DFT results

crystal; symmetry; method; ΔEf [eV per atom]
Mg₆SiSb₂Te; No. 115; DFT (PBE); -0.4
LaNd₂Ta₃O₁₂; No. 36; DFT (r2SCAN); -3.5
YOI; No. 129; HSE06+D3; -3.0
PtSnF₆; No. 148; DFT (r2SCAN); -2.0